Bi3SbS3 [P21/m, monoclinic]
functional: DFT-PBEsol
hole mass (harmonic mean over directions): 0.131 m_e

Ba2SiO4 [P21/m, monoclinic], biaxially strained by -3.6% in the (100) plane, cell otherwise fixed
functional: DFT-PBEsol
mean in-plane stress, positive in tension: -5.660 GPa

BiInS3 [Cmc21, orthorhombic]
functional: rev-vdW-DF2
volume: 26.9 Å³/atom

Sb2As2Te3 [Pm, monoclinic]
functional: r2SCAN+D3(BJ)
shortest distance from As to its first shell of neighbours: 2.716 Å
longest distance from As to its first shell of neighbours: 3.315 Å

Na6H4ClF [C2/m]
functional: DFT-PBEsol
remark: without LO-TO splitting
highest zone-center phonon: 849 cm-1

CeRu2BP [Cmcm]
functional: MACE-MPA-0 (machine-learned potential)
volume: 15.5 Å³/atom

TiCo2Si6 [P-3m1, trigonal]
functional: BLYP
density of states within about 0.2 eV of the Fermi level: 0.369 states/eV per atom

ScWO4 [Cmmm, orthorhombic]
functional: hybrid DFT (HSE06)
elastic Debye temperature: 555.1 K

MgCd2Sn2Se5 [R3m, rhombohedral], ordered, space group R3m, 20% unlike pairs
functional: DFT (r2SCAN)
volume: 24.2 Å³/atom

C5H8Se3 [C2/c, monoclinic]
functional: DFT (LDA)
electron effective mass: 2.26 m_e

Be3ZnTe3S [Imm2, orthorhombic], ordered, space group Cm, 42% unlike pairs
functional: DFT (r2SCAN)
electron effective mass: 0.29 m_e

Y2Cu2Te [P-6m2, hexagonal]
functional: DFT-PBEsol
formation energy: -0.71 eV/atom

TaMnIr2 [Pmmm, orthorhombic]
functional: DFT (r2SCAN)
remark: not the ground state
magnetic moment: 0.11 μB/atom

ordered Sn0.25Si0.75O2 [C2, monoclinic]
functional: DFT (r2SCAN)
calculated band gap: 4.39 eV

RuO4 [C2/c, monoclinic]
functional: vdW-DF
electron effective mass: 2.42 m_e

ordered Sc0.25Ga0.5Al0.25N [Pmm2, orthorhombic]
functional: WC
hole mass (harmonic mean over directions): 1.433 m_e